Relaxed structures from a DFT study of these cases:
- tetrakis(tert-butoxo)hafnium adsorbed on bare amorphous HfO2
- the reaction Hf(OtBu)4 → Hf(OtBu)3* + OtBu* (Hf(OtBu)4 = tetrakis(tert-butoxo)hafnium) on bare amorphous HfO2

They can include metastable forms and reference structures, such as a clean host or a free molecule. Learned potentials proposed many of the starting structures, and made any amorphous part.

A slab (C16H42Hf29O63), relaxed in r2SCAN+rVV10 with the first 49 atoms held:
150
Lattice="11.0452 0 0 -0.3012 10.8186 0 0 0 35" pbc="T T F"
H 3.936 6.808 6
O 4.146 7.474 6.655
H 0.503 1.544 7.021
H 2.618 3.776 7.006
O 1.034 0.885 7.479
O 1.971 3.436 7.627
H 6.892 8.544 7.691
O 1.544 9.102 7.87
O 9.528 8.735 8.066
Hf 3.057 7.979 8.209
H 4.377 10.627 8.22
O 2.018 6.307 8.3
O 4.565 9.685 8.312
O 6.901 8.256 8.61
Hf -0.088 9.996 8.558
O 10.165 4.413 8.75
Hf 2.333 1.742 8.914
O 4.261 1.958 8.916
Hf 1.026 4.792 8.981
H 6.879 6.044 8.958
O 9.872 0.572 9.287
O 6.962 5.309 9.578
O 7.57 2.533 9.751
Hf 8.725 8.243 9.782
O 1.72 0.124 9.932
Hf 5.617 9.168 10.042
O 1.548 3.061 10.13
Hf 8.717 4.309 10.109
O 3.958 7.954 10.117
Hf 5.618 2.347 10.356
O 9.403 6.454 10.39
O 10.53 9.066 10.431
O 5.564 0.263 10.567
Hf 8.797 1.012 10.78
O 7.66 9.826 10.836
O 0.983 5.385 10.872
O 5.046 4.194 10.951
O 6.887 7.56 10.973
O 9.74 2.813 11.216
Hf 6.206 5.764 11.69
O 1.466 8.172 11.661
Hf 0.732 10.249 11.7
Hf -0.152 6.857 11.828
Hf 0.517 3.438 11.92
O 7.726 4.499 11.956
O 4.279 2.08 12.061
O 6.846 1.814 12.203
Hf 3.387 7.977 12.179
O 5.192 9.052 12.168
O 9.937 0.144 12.278
O 0.952 1.49 12.34
O 4.127 6.128 12.341
O 2.831 10.251 12.513
O 10.313 5.05 12.615
Hf 5.07 0.271 12.654
Hf 3.905 3.964 12.719
Hf 7.374 8.701 12.733
O 9.428 8.07 12.836
O 1.96 4.145 13.187
O 6.753 6.876 13.421
O 6.677 10.42 13.539
Hf 7.391 3.11 13.648
O 5.701 4.425 13.65
O 0.514 9.878 13.741
O 0.513 6.874 13.891
Hf 10.726 1.027 13.971
O 3.085 8.223 14.22
O -0.068 3.097 14.294
O 8.728 1.656 14.378
O 4.528 0.182 14.623
O 3.704 3.073 14.581
O 8.413 4.69 14.636
Hf 10.422 5.11 14.586
Hf 10.274 8.538 14.754
O 7.976 8.625 14.908
Hf 2.308 10.238 14.94
O 1.517 1.178 14.962
Hf 7.616 6.486 15.186
Hf 7.701 10.717 15.193
O 6.275 2.544 15.309
Hf 1.848 3.168 15.281
Hf 2.055 6.874 15.279
O 9.722 10.404 15.371
O 3.628 5.691 15.598
O 9.618 6.752 15.638
Hf 5.031 4.307 15.75
O 1.058 5.065 15.717
O 1.115 8.568 15.933
Hf 5.091 1.139 16.371
H 9.847 3.588 16.442
O 6.396 5.652 16.401
O 6.744 0.064 16.613
O 3.211 0.337 16.745
H 10.061 1.361 16.708
O 4.189 2.983 17.036
O 1.336 2.748 17.361
C 10.133 3.817 17.476
H 10.571 4.809 17.563
C 10.431 1.374 17.729
H 0.113 0.572 17.836
H 2.839 5.292 17.918
C 0.006 2.727 18.019
H 9.195 3.797 18.036
H 7.421 1.969 18.135
H 9.586 1.178 18.393
Hf 2.991 1.834 18.478
H 0.675 9.229 18.481
O 4.952 1.016 18.563
H 6.872 10.317 18.698
H 5.167 4.974 18.901
C 2.527 5.588 18.92
H 6.453 3.173 19.013
H 1.447 5.456 18.993
C 6.976 2.22 19.101
H 2.749 6.648 19.06
H 3.136 9.079 19.173
C 6.014 1.122 19.548
C 0.117 2.944 19.526
C 0.422 9.391 19.532
O 2.154 0.499 19.6
H 10.554 9.986 19.59
O 3.133 3.37 19.656
C 6.428 10.596 19.65
H 7.784 2.338 19.827
H 0.527 3.92 19.761
H 10.154 2.888 19.942
C 4.761 5.134 19.901
H 5.725 9.818 19.947
H 0.717 2.181 20.017
C 3.283 4.747 19.954
H 0.224 8.422 19.996
H 4.883 6.192 20.146
C 2.816 9.218 20.208
C 1.569 10.096 20.253
H 7.213 10.657 20.409
H 5.342 4.549 20.615
H 2.612 8.243 20.657
H 3.632 9.683 20.759
C 5.417 1.472 20.906
H 4.887 2.421 20.874
H 4.713 0.703 21.226
H 1.688 4.716 21.425
C 2.742 4.989 21.362
H 2.847 6.039 21.644
H 0.599 0.23 21.719
H 6.213 1.536 21.652
C 1.18 10.405 21.696
H 3.293 4.381 22.082
H 2.297 0.101 22.207
H 0.952 9.488 22.244

A slab (C16H42Hf29O63), relaxed in r2SCAN+rVV10 with the first 49 atoms held:
150
Lattice="11.0452 0 0 -0.3012 10.8186 0 0 0 35" pbc="T T F"
H 3.936 6.808 6
O 4.146 7.474 6.655
H 0.503 1.544 7.021
H 2.618 3.776 7.006
O 1.034 0.885 7.479
O 1.971 3.436 7.627
H 6.892 8.544 7.691
O 1.544 9.102 7.87
O 9.528 8.735 8.066
Hf 3.057 7.979 8.209
H 4.377 10.627 8.22
O 2.018 6.307 8.3
O 4.565 9.685 8.312
O 6.901 8.256 8.61
Hf -0.088 9.996 8.558
O 10.165 4.413 8.75
Hf 2.333 1.742 8.914
O 4.261 1.958 8.916
Hf 1.026 4.792 8.981
H 6.879 6.044 8.958
O 9.872 0.572 9.287
O 6.962 5.309 9.578
O 7.57 2.533 9.751
Hf 8.725 8.243 9.782
O 1.72 0.124 9.932
Hf 5.617 9.168 10.042
O 1.548 3.061 10.13
Hf 8.717 4.309 10.109
O 3.958 7.954 10.117
Hf 5.618 2.347 10.356
O 9.403 6.454 10.39
O 10.53 9.066 10.431
O 5.564 0.263 10.567
Hf 8.797 1.012 10.78
O 7.66 9.826 10.836
O 0.983 5.385 10.872
O 5.046 4.194 10.951
O 6.887 7.56 10.973
O 9.74 2.813 11.216
Hf 6.206 5.764 11.69
O 1.466 8.172 11.661
Hf 0.732 10.249 11.7
Hf -0.152 6.857 11.828
Hf 0.517 3.438 11.92
O 7.726 4.499 11.956
O 4.279 2.08 12.061
O 6.846 1.814 12.203
Hf 3.387 7.977 12.179
O 5.192 9.052 12.168
O 9.971 0.198 12.279
O 4.16 6.143 12.315
O 1.022 1.501 12.382
O 10.305 5.053 12.599
O 2.829 10.176 12.587
Hf 5.141 0.316 12.684
Hf 3.956 3.982 12.688
Hf 7.379 8.715 12.748
O 9.414 8.082 12.813
O 1.991 4.183 13.155
O 6.758 6.889 13.424
Hf 7.424 3.108 13.646
O 5.729 4.419 13.604
O 6.67 10.452 13.563
O 0.465 9.926 13.717
Hf 10.783 1.054 14.028
O 0.468 6.852 13.971
O -0.041 3.134 14.202
O 3.027 8.074 14.285
O 8.784 1.686 14.368
O 3.769 2.954 14.448
O 4.44 0.326 14.594
Hf 10.364 5.158 14.583
O 8.376 4.716 14.681
Hf 2.309 10.086 14.727
Hf 10.241 8.555 14.78
O 7.939 8.684 14.908
Hf 1.94 3.326 15.026
O 1.602 1.243 15.128
O 6.303 2.449 15.22
Hf 7.544 6.521 15.217
Hf 7.689 10.805 15.227
O 3.364 5.268 15.447
O 9.702 10.47 15.426
Hf 2.027 6.832 15.569
Hf 5.049 4.116 15.693
O 9.545 6.78 15.664
O 0.89 4.98 15.841
O 0.954 8.647 15.837
O 6.233 5.632 16.301
Hf 4.965 0.974 16.491
O 3.268 10.085 16.587
O 6.758 0.171 16.698
O 4.353 2.807 17.01
H 6.513 7.946 17.21
H 0.929 0.76 17.398
O 2.476 7.308 17.648
H 2.109 4.574 17.702
H 0.029 6.068 17.695
C 7.053 8.136 18.144
H 10.344 9.624 18.089
H 7.972 7.54 18.183
H 7.31 9.195 18.156
C 0.979 1.14 18.419
Hf 3.254 9.307 18.381
H 5.384 5.948 18.459
O 4.527 0.414 18.565
H 1.939 1.643 18.553
H 0.176 1.871 18.557
C 2.423 5.048 18.626
C 0.381 6.527 18.617
H 0.048 7.563 18.643
H 3.509 5.03 18.678
C 1.899 6.469 18.736
H 6.769 1.945 18.854
O 4.875 8.445 19.067
C 10.29 10.037 19.098
H 4.565 3.056 19.181
H 9.426 10.705 19.152
C 6.112 7.79 19.3
O 1.636 9.921 19.262
H 7.024 0.278 19.371
C 5.874 6.284 19.368
C 0.528 10.805 19.409
H 2.035 4.452 19.455
H 6.823 5.749 19.456
H -0.076 5.99 19.452
C 6.543 1.218 19.639
C 5.037 1.03 19.785
H 10.139 9.225 19.812
C 4.37 2.381 20.01
H 3.291 2.266 20.11
C 2.301 7.006 20.111
H 5.261 6.03 20.235
H 3.382 7.035 20.231
H 1.872 7.99 20.309
H 6.969 1.589 20.575
C 6.732 8.255 20.618
H 6.964 9.319 20.6
C 0.797 0.492 20.848
H 7.66 7.709 20.799
H 4.752 2.82 20.935
H 1.899 6.331 20.869
H 4.871 9.967 20.87
C 4.712 0.127 20.973
H 10.957 1.109 21.016
H 3.632 0.003 21.067
H 1.679 1.094 21.07
H 6.052 8.056 21.449
H 0.467 10.468 21.542
H 5.078 0.584 21.895

A slab (C16H42Hf29O63), relaxed in r2SCAN+rVV10 with the first 49 atoms held:
150
Lattice="11.0452 0 0 -0.3012 10.8186 0 0 0 35" pbc="T T F"
H 3.936 6.808 6
O 4.146 7.474 6.655
H 0.503 1.544 7.021
H 2.618 3.776 7.006
O 1.034 0.885 7.479
O 1.971 3.436 7.627
H 6.892 8.544 7.691
O 1.544 9.102 7.87
O 9.528 8.735 8.066
Hf 3.057 7.979 8.209
H 4.377 10.627 8.22
O 2.018 6.307 8.3
O 4.565 9.685 8.312
O 6.901 8.256 8.61
Hf -0.088 9.996 8.558
O 10.165 4.413 8.75
Hf 2.333 1.742 8.914
O 4.261 1.958 8.916
Hf 1.026 4.792 8.981
H 6.879 6.044 8.958
O 9.872 0.572 9.287
O 6.962 5.309 9.578
O 7.57 2.533 9.751
Hf 8.725 8.243 9.782
O 1.72 0.124 9.932
Hf 5.617 9.168 10.042
O 1.548 3.061 10.13
Hf 8.717 4.309 10.109
O 3.958 7.954 10.117
Hf 5.618 2.347 10.356
O 9.403 6.454 10.39
O 10.53 9.066 10.431
O 5.564 0.263 10.567
Hf 8.797 1.012 10.78
O 7.66 9.826 10.836
O 0.983 5.385 10.872
O 5.046 4.194 10.951
O 6.887 7.56 10.973
O 9.74 2.813 11.216
Hf 6.206 5.764 11.69
O 1.466 8.172 11.661
Hf 0.732 10.249 11.7
Hf -0.152 6.857 11.828
Hf 0.517 3.438 11.92
O 7.726 4.499 11.956
O 4.279 2.08 12.061
O 6.846 1.814 12.203
Hf 3.387 7.977 12.179
O 5.192 9.052 12.168
O 9.926 0.181 12.306
O 4.154 6.151 12.293
O 0.969 1.485 12.37
O 2.816 10.216 12.539
O 10.307 5.045 12.619
Hf 5.073 0.293 12.661
Hf 3.907 4.004 12.666
Hf 7.377 8.723 12.743
O 9.426 8.082 12.848
O 1.958 4.124 13.189
O 6.774 6.889 13.416
O 5.726 4.447 13.589
O 6.65 10.429 13.579
Hf 7.384 3.107 13.656
O 0.477 9.907 13.75
O 0.504 6.814 13.906
Hf 10.741 1.046 14.027
O 3.062 8.167 14.245
O 3.82 2.922 14.346
O -0.066 3.091 14.273
O 8.699 1.656 14.42
O 4.456 0.253 14.602
Hf 10.398 5.064 14.602
O 8.389 4.675 14.695
Hf 10.244 8.558 14.795
Hf 2.297 10.137 14.864
O 7.937 8.643 14.951
O 1.591 1.215 15.078
O 3.455 5.423 15.101
Hf 2.056 3.221 15.152
Hf 7.58 6.503 15.192
O 6.222 2.587 15.33
Hf 1.992 6.804 15.294
Hf 7.637 10.753 15.259
O 9.684 10.44 15.434
Hf 4.994 4.27 15.618
O 9.59 6.746 15.632
O 0.994 4.974 15.827
O 1.017 8.543 15.871
O 6.219 5.734 16.325
Hf 4.868 1.177 16.389
O 6.607 0.19 16.628
O 3.746 3.048 16.714
H 10.686 1.768 16.753
O 3.036 10.612 16.752
H 3.566 7.48 16.959
H 0.396 3.137 17.617
H 2.085 6.594 17.632
C 10.684 2.348 17.675
H 9.706 2.826 17.787
H 3.725 5.931 17.814
C 3.149 6.855 17.766
H 7.055 2.094 18.029
H 9.661 10.54 18.016
H 5.983 3.526 18.059
H 5.03 8.714 18.449
O 4.634 1.091 18.537
O 1.203 0.817 18.59
C 6.443 2.739 18.663
C 10.997 1.415 18.842
C 9.945 0.313 18.934
O 2.415 8.784 18.937
Hf 2.581 10.738 18.855
H 8.946 0.732 19.072
C 3.238 7.659 19.065
H 3.92 3.496 19.334
H 5.361 7.221 19.339
C 4.693 8.084 19.28
C 5.396 1.945 19.443
H 7.105 3.249 19.366
H 9.864 10.469 19.773
H 6.77 0.355 19.9
H 1.696 6.511 20.046
C 0.02 2.22 20.135
C 4.432 2.92 20.108
H 0.817 2.964 20.072
C 2.741 6.782 20.212
H 4.78 8.657 20.206
H 10.119 2.735 20.321
H 3.332 5.867 20.295
C 6.104 1.036 20.436
H 3.694 2.385 20.702
O 3.058 0.106 20.807
H 4.979 3.606 20.76
H 5.37 0.453 20.986
H 0.228 1.565 20.98
H 6.697 1.623 21.141
H 2.805 7.323 21.155
H 1.2 8.965 21.593
H 0.316 10.479 21.798
H 3.699 8.872 22.216
C 1.125 9.868 22.201
C 2.444 10.639 22.155
H 1.877 1.782 22.467
C 3.556 9.794 22.78
H 4.5 10.34 22.794
C 2.624 1.135 22.927
H 3.58 1.662 22.93
H 0.865 9.586 23.224
H 3.304 9.53 23.809
H 2.333 0.95 23.964

A slab (C16H42Hf29O63), relaxed in r2SCAN+rVV10 with the first 49 atoms held:
150
Lattice="11.0452 0 0 -0.3012 10.8186 0 0 0 35" pbc="T T F"
H 3.936 6.808 6
O 4.146 7.474 6.655
H 0.503 1.544 7.021
H 2.618 3.776 7.006
O 1.034 0.885 7.479
O 1.971 3.436 7.627
H 6.892 8.544 7.691
O 1.544 9.102 7.87
O 9.528 8.735 8.066
Hf 3.057 7.979 8.209
H 4.377 10.627 8.22
O 2.018 6.307 8.3
O 4.565 9.685 8.312
O 6.901 8.256 8.61
Hf -0.088 9.996 8.558
O 10.165 4.413 8.75
Hf 2.333 1.742 8.914
O 4.261 1.958 8.916
Hf 1.026 4.792 8.981
H 6.879 6.044 8.958
O 9.872 0.572 9.287
O 6.962 5.309 9.578
O 7.57 2.533 9.751
Hf 8.725 8.243 9.782
O 1.72 0.124 9.932
Hf 5.617 9.168 10.042
O 1.548 3.061 10.13
Hf 8.717 4.309 10.109
O 3.958 7.954 10.117
Hf 5.618 2.347 10.356
O 9.403 6.454 10.39
O 10.53 9.066 10.431
O 5.564 0.263 10.567
Hf 8.797 1.012 10.78
O 7.66 9.826 10.836
O 0.983 5.385 10.872
O 5.046 4.194 10.951
O 6.887 7.56 10.973
O 9.74 2.813 11.216
Hf 6.206 5.764 11.69
O 1.466 8.172 11.661
Hf 0.732 10.249 11.7
Hf -0.152 6.857 11.828
Hf 0.517 3.438 11.92
O 7.726 4.499 11.956
O 4.279 2.08 12.061
O 6.846 1.814 12.203
Hf 3.387 7.977 12.179
O 5.192 9.052 12.168
O 9.955 0.184 12.27
O 4.165 6.135 12.329
O 0.993 1.494 12.358
O 2.824 10.191 12.54
Hf 5.152 0.306 12.643
O 10.33 5.072 12.624
Hf 3.986 3.97 12.736
O 9.409 8.079 12.836
Hf 7.378 8.712 12.754
O 2.015 4.142 13.157
O 6.75 6.883 13.415
Hf 7.444 3.096 13.644
O 5.75 4.399 13.649
O 6.677 10.445 13.575
O 0.457 9.901 13.718
Hf 10.746 1.036 14.009
O 0.478 6.887 14.014
O -0.061 3.133 14.182
O 3.024 8.119 14.28
O 8.757 1.657 14.377
O 4.464 0.247 14.537
O 3.776 2.905 14.53
Hf 10.399 5.17 14.613
O 8.41 4.693 14.675
Hf 2.302 10.122 14.733
Hf 10.22 8.549 14.789
O 7.916 8.656 14.927
O 1.567 1.242 15.038
Hf 1.905 3.282 15.023
O 6.301 2.399 15.197
Hf 7.554 6.482 15.192
Hf 7.644 10.785 15.269
O 3.442 5.283 15.352
O 9.659 10.44 15.38
Hf 2.126 6.78 15.558
O 9.543 6.775 15.665
Hf 5.078 4.074 15.757
O 0.938 4.961 15.857
O 0.988 8.753 15.923
O 6.289 5.609 16.33
Hf 4.901 0.946 16.357
H 10.263 2.184 16.486
O 6.626 0.059 16.713
O 3.002 10.471 16.681
O 4.475 2.735 17.101
H 1.733 2.357 17.234
C 9.984 2.011 17.527
O 2.565 7.348 17.461
H 9.174 1.276 17.56
H 8.663 8.385 17.552
H 4.583 5.285 17.714
H 5.172 7.497 17.653
O 0.561 0.269 17.885
H 9.597 2.953 17.927
H 2.873 4.778 17.958
Hf 1.432 9.536 17.96
H 9.774 6.185 18.081
C 1.277 2.517 18.222
H 0.953 3.552 18.337
C 0.126 1.52 18.354
C 3.71 5.347 18.357
C 3.358 6.81 18.565
C 4.641 7.629 18.597
C 8.742 8.714 18.593
H 8.933 9.788 18.595
O 0.058 8.34 18.664
H 4.42 8.685 18.732
H 2.084 2.305 18.923
H 4.365 1.333 19.098
C 9.702 6.463 19.135
H 7.785 8.522 19.084
H 5.028 10.637 19.076
H 4.003 4.889 19.303
C 9.895 7.975 19.279
H 5.298 7.292 19.404
H 8.727 6.152 19.518
O 2.468 10.053 19.545
C 4.784 0.525 19.708
H 10.476 5.927 19.688
C 10.725 1.404 19.812
H 1.671 6.232 19.764
H 9.803 0.822 19.876
C 2.542 6.883 19.851
H 2.201 7.887 20.084
H 10.536 2.391 20.243
H 0.447 0.903 20.397
H 5.51 0.977 20.389
C 3.361 10.638 20.473
H 2.516 1.652 20.741
H 3.158 6.532 20.682
C 9.963 8.36 20.757
H 4.513 8.827 20.869
H 10.101 9.438 20.856
H 10.812 7.86 21.228
C 2.916 0.835 21.339
H 9.051 8.073 21.286
C 3.938 9.573 21.41
H 2.09 0.346 21.859
H 3.131 9.069 21.944
H 3.589 1.26 22.087
H 4.593 10.044 22.146

A slab (C16H42Hf29O63), relaxed in r2SCAN+rVV10 with the first 49 atoms held:
150
Lattice="11.0452 0 0 -0.3012 10.8186 0 0 0 35" pbc="T T F"
H 3.936 6.808 6
O 4.146 7.474 6.655
H 0.503 1.544 7.021
H 2.618 3.776 7.006
O 1.034 0.885 7.479
O 1.971 3.436 7.627
H 6.892 8.544 7.691
O 1.544 9.102 7.87
O 9.528 8.735 8.066
Hf 3.057 7.979 8.209
H 4.377 10.627 8.22
O 2.018 6.307 8.3
O 4.565 9.685 8.312
O 6.901 8.256 8.61
Hf -0.088 9.996 8.558
O 10.165 4.413 8.75
Hf 2.333 1.742 8.914
O 4.261 1.958 8.916
Hf 1.026 4.792 8.981
H 6.879 6.044 8.958
O 9.872 0.572 9.287
O 6.962 5.309 9.578
O 7.57 2.533 9.751
Hf 8.725 8.243 9.782
O 1.72 0.124 9.932
Hf 5.617 9.168 10.042
O 1.548 3.061 10.13
Hf 8.717 4.309 10.109
O 3.958 7.954 10.117
Hf 5.618 2.347 10.356
O 9.403 6.454 10.39
O 10.53 9.066 10.431
O 5.564 0.263 10.567
Hf 8.797 1.012 10.78
O 7.66 9.826 10.836
O 0.983 5.385 10.872
O 5.046 4.194 10.951
O 6.887 7.56 10.973
O 9.74 2.813 11.216
Hf 6.206 5.764 11.69
O 1.466 8.172 11.661
Hf 0.732 10.249 11.7
Hf -0.152 6.857 11.828
Hf 0.517 3.438 11.92
O 7.726 4.499 11.956
O 4.279 2.08 12.061
O 6.846 1.814 12.203
Hf 3.387 7.977 12.179
O 5.192 9.052 12.168
O 9.931 0.185 12.29
O 4.165 6.133 12.341
O 0.978 1.49 12.355
O 2.812 10.197 12.539
Hf 5.143 0.301 12.643
O 10.331 5.062 12.605
Hf 3.98 3.965 12.743
O 9.403 8.082 12.814
Hf 7.377 8.708 12.763
O 2.01 4.142 13.177
O 6.75 6.874 13.433
Hf 7.429 3.094 13.647
O 6.665 10.443 13.587
O 5.742 4.391 13.663
O 0.443 9.896 13.725
Hf 10.733 1.035 14.011
O 0.47 6.901 13.982
O -0.06 3.127 14.199
O 3 8.121 14.246
O 8.752 1.668 14.411
O 4.445 0.222 14.536
O 3.753 2.903 14.544
O 8.434 4.685 14.619
Hf 10.415 5.175 14.584
Hf 10.203 8.558 14.774
Hf 2.277 10.141 14.765
O 7.95 8.672 14.91
O 1.573 1.217 15.02
Hf 1.889 3.265 15.054
O 6.265 2.361 15.182
Hf 7.552 6.431 15.213
Hf 7.641 10.786 15.277
O 3.491 5.325 15.42
O 9.667 10.462 15.422
Hf 2.134 6.824 15.533
O 9.53 6.758 15.62
H 5.007 7.124 15.62
Hf 5.079 4.049 15.787
O 0.967 5.017 15.823
O 0.964 8.704 15.941
H 4.902 8.817 16.099
Hf 4.898 0.97 16.335
O 6.484 5.331 16.379
C 5.16 7.818 16.446
O 6.624 0.084 16.723
H 0.014 2.439 16.747
O 3.018 10.483 16.707
H 6.208 7.871 16.763
O 4.434 2.732 17.134
H 1.726 2.718 17.337
O 2.9 7.652 17.298
H 8.821 8.092 17.33
C 0.654 2.658 17.607
H 4.017 5.339 17.729
C 4.308 7.505 17.683
H 10.282 5.932 17.754
O 0.875 0.31 18.039
H 0.371 3.623 18.025
Hf 1.504 9.418 18.049
C 4.452 6.134 18.335
H 9.478 1.216 18.352
C 8.703 8.147 18.41
H 4.585 9.551 18.388
C 0.553 1.534 18.639
H 5.49 5.893 18.554
O 0.041 8.259 18.632
H 7.814 7.576 18.696
C 4.741 8.528 18.724
H 8.549 9.193 18.686
C 10.121 6.093 18.82
H 5.808 8.398 18.907
H 9.247 5.519 19.139
C 9.947 7.585 19.104
C 10.166 1.455 19.167
H 3.882 6.144 19.265
H 2.551 1.929 19.352
H -0.047 5.724 19.36
H 9.853 2.396 19.626
H 4.209 8.385 19.649
C 1.538 1.865 19.756
O 2.284 9.587 19.827
H 10.099 0.661 19.913
H 1.287 2.82 20.224
H 1.519 1.085 20.508
C 9.765 7.793 20.608
H 9.594 8.847 20.828
H 1.689 7.324 20.933
H 8.899 7.229 20.961
H 3.447 7.394 21.08
H 10.642 7.456 21.161
C 2.44 9.331 21.215
H 4.609 9.606 21.253
H 3.966 0.267 21.476
C 2.513 7.817 21.45
H 0.321 9.707 21.456
C 3.712 10.021 21.712
C 1.245 9.898 21.995
H 1.646 0.153 22.149
H 2.449 7.588 22.515
H 3.801 9.912 22.796
H 1.177 9.433 22.981

A slab (C16H42Hf29O63), relaxed in r2SCAN+rVV10 with the first 49 atoms held:
150
Lattice="11.0452 0 0 -0.3012 10.8186 0 0 0 35" pbc="T T F"
H 3.936 6.808 6
O 4.146 7.474 6.655
H 0.503 1.544 7.021
H 2.618 3.776 7.006
O 1.034 0.885 7.479
O 1.971 3.436 7.627
H 6.892 8.544 7.691
O 1.544 9.102 7.87
O 9.528 8.735 8.066
Hf 3.057 7.979 8.209
H 4.377 10.627 8.22
O 2.018 6.307 8.3
O 4.565 9.685 8.312
O 6.901 8.256 8.61
Hf -0.088 9.996 8.558
O 10.165 4.413 8.75
Hf 2.333 1.742 8.914
O 4.261 1.958 8.916
Hf 1.026 4.792 8.981
H 6.879 6.044 8.958
O 9.872 0.572 9.287
O 6.962 5.309 9.578
O 7.57 2.533 9.751
Hf 8.725 8.243 9.782
O 1.72 0.124 9.932
Hf 5.617 9.168 10.042
O 1.548 3.061 10.13
Hf 8.717 4.309 10.109
O 3.958 7.954 10.117
Hf 5.618 2.347 10.356
O 9.403 6.454 10.39
O 10.53 9.066 10.431
O 5.564 0.263 10.567
Hf 8.797 1.012 10.78
O 7.66 9.826 10.836
O 0.983 5.385 10.872
O 5.046 4.194 10.951
O 6.887 7.56 10.973
O 9.74 2.813 11.216
Hf 6.206 5.764 11.69
O 1.466 8.172 11.661
Hf 0.732 10.249 11.7
Hf -0.152 6.857 11.828
Hf 0.517 3.438 11.92
O 7.726 4.499 11.956
O 4.279 2.08 12.061
O 6.846 1.814 12.203
Hf 3.387 7.977 12.179
O 5.192 9.052 12.168
O 9.919 0.15 12.277
O 4.134 6.122 12.318
O 0.936 1.493 12.355
O 2.812 10.217 12.506
Hf 5.124 0.285 12.622
O 10.328 5.049 12.63
Hf 7.392 8.719 12.743
Hf 3.954 3.956 12.78
O 9.433 8.054 12.871
O 1.981 4.041 13.252
O 6.759 6.89 13.405
Hf 7.446 3.114 13.623
O 5.741 4.414 13.613
O 6.686 10.431 13.561
O 0.469 9.906 13.73
Hf 10.695 1.016 13.986
O 0.567 6.809 13.953
O 3.108 8.188 14.246
O 10.952 3.11 14.317
O 8.715 1.627 14.371
O 4.518 0.24 14.501
Hf 10.425 5.13 14.608
O 3.762 2.848 14.671
O 8.439 4.708 14.661
Hf 10.315 8.567 14.81
Hf 2.343 10.184 14.837
O 1.504 1.186 15.005
O 7.907 8.65 14.963
O 6.32 2.562 15.21
Hf 1.864 3.138 15.207
O 3.526 5.376 15.197
Hf 7.619 6.531 15.158
Hf 7.611 10.754 15.272
Hf 2.138 6.847 15.391
O 9.66 10.43 15.418
O 9.614 6.773 15.631
Hf 5.107 4.244 15.741
O 0.982 5.046 15.947
O 1.062 8.606 15.873
Hf 4.888 1.222 16.25
O 6.334 5.738 16.336
H 9.865 2.2 16.355
H 4.651 7.493 16.444
O 3.33 0.048 16.618
O 6.576 0.203 16.663
H 0.626 0.275 16.912
H 3.616 8.924 16.861
O 4.524 3.015 17.171
C 4.242 8.12 17.239
C 9.857 2.325 17.435
O 1.149 2.986 17.412
O 2.48 6.49 17.529
H 9.52 3.345 17.646
H 9.256 7.802 17.747
H 5.091 8.619 17.714
C 0.634 0.628 17.932
H 9.111 1.64 17.852
C 0.176 2.066 18.057
Hf 1.276 4.933 18.181
H 7.994 5.619 18.154
H 5.163 5.916 18.178
H 1.647 0.518 18.316
C 3.496 7.283 18.256
O 10.609 5.666 18.55
H 10.699 10.814 18.512
H 2.052 8.812 18.68
C 9.584 7.815 18.786
H 10.571 8.281 18.822
C 4.486 6.342 18.917
C 8.314 5.678 19.195
C 2.738 8.167 19.232
C 9.652 6.39 19.327
H 3.986 5.544 19.449
H 8.886 8.416 19.373
C 0.108 2.38 19.541
H 8.384 4.661 19.589
H 5.097 6.91 19.624
H 10.823 3.4 19.756
H 7.541 6.209 19.754
H 3.432 8.8 19.79
H 2.176 7.559 19.945
H 10.432 1.708 20.011
H 1.082 2.214 19.991
O 1.982 4.711 19.967
H 4.464 3.812 20.435
H 3.297 2.501 20.558
C 10.101 6.4 20.782
H 0.047 6.848 20.876
C 3.668 3.399 21.056
H 10.141 5.382 21.169
C 2.532 4.4 21.253
H 3.811 6.174 21.362
H 9.399 6.974 21.391
H 1.112 2.831 21.837
C 3.026 5.682 21.928
H 4.093 3.111 22.02
H 2.196 6.38 22.054
C 1.465 3.801 22.174
H 0.614 4.476 22.262
H 3.418 5.442 22.918
H 1.893 3.67 23.17
